- ordered MgSe₀.₇₅Te₀.₂₅ [P3m1, no. 156]: GLLB-SC hole eff. mass (directional harmonic avg.) 0.578 m0
- NaAlTe₂ [I4/mcm, no. 140], at a pressure of 1 GPa: PBE+D3(BJ) (remark: doubtful) hole eff. mass (directional harmonic avg.) 0.465 m0
- ZnSnO₂ [P4mm, no. 99]: r2SCAN+D3(BJ) (remark: doubtful) hole eff. mass (directional harmonic avg.) 1.079 m0
- Ti₄PdPt₃Sn₄ [P4̄3m, no. 215]: PBEsol hole eff. mass (directional harmonic avg.) 0.778 m0, GH 58.72 GPa, Hill Young's modulus EH 155.4 GPa, C11 209.5 GPa, C12 115.6 GPa
- TiSi5N8 [R-3m]: PBE hole eff. mass (directional harmonic avg.) 0.585 m0
- Ba₅P₄ [Pnma, no. 62]: r²SCAN hole eff. mass (directional harmonic avg.) 0.763 m0
- ordered CdSn₀.₅Ge₀.₅O₃ [R3, no. 146]: mBJ hole eff. mass (directional harmonic avg.) 2.338 m0
- Hf3ZrO8 [P1]: r²SCAN hole eff. mass (directional harmonic avg.) 1.889 m0
- hexagonal MoTe₂: PBEsol hole eff. mass (directional harmonic avg.) 1.502 m0
- rhombohedral KNbO₃ [R3m, no. 160], +0.8% biaxial strain parallel to (0001): WC hole eff. mass (directional harmonic avg.) 1.730 m0
- CdSnMgO3 [Pmm2]: PBE hole eff. mass (directional harmonic avg.) 1.363 m0
- WO₃ [P4̄2₁m, no. 113], (001) in-plane biaxial strain of +2.4%, no out-of-plane cell relaxation: BLYP (remark: doubtful) hole eff. mass (directional harmonic avg.) 1.822 m0
- Sr₃AsSb [Pm3̄m, no. 221], at a pressure of 2 GPa: PBEsol+D3(BJ) hole eff. mass (directional harmonic avg.) 0.078 m0
- Pb₂SnTiO₆ [P4mm, no. 99]: LAK hole eff. mass (directional harmonic avg.) 0.685 m0, E − E(P4/mmm) -27.97 meV atom⁻¹
- LaSb₃O₈ [Cm, no. 8]: TPSS hole eff. mass (directional harmonic avg.) 2.126 m0
- ordered W₀.₅Mo₀.₅SSe [Cm, no. 8], -1.5% biaxial strain parallel to (100): LDA hole eff. mass (directional harmonic avg.) 0.905 m0